DFT results

r²SCAN50 run on CsK3Au2Sb2 (space group Pm) finished: computed smallest direct gap = 3.318 eV
hybrid DFT (HSE06) run on Na2LaBiTe3S (space group Pm) finished: computed band gap = 2.05 eV
DFT (r2SCAN) run on Ag2MgZnAs2 (space group P-4m2) finished: formation energy = -0.18 eV/atom
DFT (r2SCAN) run on MoW2N3 (space group R32) finished: volume = 10.1 Å³/atom